1. orthorhombic La<sub>3</sub>Ag<sub>2</sub>Au<sub>2</sub>Sn<sub>4</sub> [#44]: GGA-PBEsol mean distance from Au to its 5 nearest neighbours 2.822 Å